{"compound": "ReMn2CoO6", "space_group": "P1", "method": "r²SCAN+U", "ΔE_f [eV/atom]": -1.77}